According to DFT (PBEsol), CrCo₂(010) (Cmcm) (12.8 Å thick) has a magnetic moment of 0.3 μB/atom.